First-principles data

## Rh (space group Fm-3m), randomly placed Ge atoms on Rh sites, 5.8 per 100 lattice sites
PBEsol results
typical Ge–Ge NN distance: 3.48 Å
typical interatomic distance from germanium to the closest rhodium atom: 2.62 Å
typical Rh–Rh NN distance: 2.66 Å